Simulation summary

Crystal, Case, Theory, Remark, Highest filled level relative to the wurtzite phase's (aligned at the anions) [eV], Lowest empty level relative to the wurtzite phase's (aligned at the anions) [eV]
zinc blende AlN with Mg on 25% of the cation sites and W on 8.33% of the cation sites, "stress-free, one quasi-random Al32Mg12W4N48 cell", HSE06 on r2SCAN+rVV10 geometries, not checked against measurements, -0.43, 0.48
layered hexagonal (held flat) AlN with C on 2.08% of the anion sites and O on 2.08% of the anion sites, "stress-free, Al48CN46O cell", HSE06 on r2SCAN+rVV10 geometries, not checked against measurements, 0.79, 0.33
Mn-doped zinc-blende ZnO (25% of cations replaced), "stress-free, one quasi-random Zn36Mn12O48 cell", HSE06 on r2SCAN+rVV10 geometries, not checked against measurements; an electronic state is unsure, -0.04, -0.12
rock salt AlN with In on 8.33% of the cation sites and Y on 8.33% of the cation sites, "stress-free, one quasi-random Al40In4Y4N48 cell", HSE06 on r2SCAN+rVV10 geometries, not checked against measurements, 0.65, 0.51
"AlN in the flat-layer P6_3/mmc-type hexagonal structure (planarity imposed), with Be on 4.17% and Sn on 4.17% of cation sites", "stress-free, one quasi-random Al44Be2Sn2N48 cell", HSE06 on r2SCAN+rVV10 geometries, not checked against measurements, 1.14, 0.44
"calcium and hafnium co-doped Al0.67Sc0.33N, rocksalt phase, at 8.33% and 8.33% of the cation sites, respectively", "stress-free, one quasi-random Al24Sc16Hf4Ca4N48 cell", HSE06 on r2SCAN+rVV10 geometries, not checked against measurements, 0.84, -0.95